DFT results

amorphous InGaZnO$_4$ quenched at 3 K/ps, In atom (bonded to 6 O at 2.11 to 2.47 Å), no defects, quench #3 by r2SCAN with semicore states (remark: such values missed their lab check, which had only other elements; a learned potential made the glass) → C_Q(¹¹⁵In) -139 MHz